Crystal	Symmetry	Case	Functional	Heat of solution of S on Si's site [eV]	Heat of solution of S on Si's site at saturation [eV]	Change of volume by one atom of S on Si's site [Å³]
CoNi7Si8	P-1	dilute S solute	r2SCAN	0.56	1.54	1.6